Task: estimate the r2SCAN+rVV10 result for the reaction O-H* + HfCp(NMe2)3 → O-Hf(C5H5)(NMe2)2* + HNMe2 (HfCp(NMe2)3 = (cyclopentadienyl)tris(dimethylamido)hafnium) at a full inhibitor layer of bis(dimethylamino)dimethylsilane (bound by SiMe2(NMe2)2 + H* → SiC4H12N* + C2H7N; 1.7 per nm²) on a-HfO2 with a surface OH coverage of 6.7 per nm² (supercell area of 1.19 nm²) (remark: one patch of a glass that a learned potential made).
Answer: partial charge of the reacting Hf atom at the transition state from Bader analysis 2.42 e and partial charge of the reacting N atom at the transition state from Bader analysis -1.21 e

Task: estimate the r2SCAN+rVV10 result for the reaction O-H* + HfCpCl3 → O-Hf(C5H5)Cl2* + HCl (HfCpCl3 = trichloro(cyclopentadienyl)hafnium) at a full inhibitor layer of bis(dimethylamino)dimethylsilane (bound by SiMe2(NMe2)2 + H* → SiC4H12N* + C2H7N; 2.1 per nm²) on a-SiO2 with a surface OH coverage of 4.1 per nm² (supercell area of 1.45 nm²) (remark: one patch of a glass that a learned potential made; the slab has a lower form).
Answer: partial charge of the reacting Hf atom at the transition state from Bader analysis 2.42 e and partial charge of the reacting Cl atom at the transition state from Bader analysis -0.55 e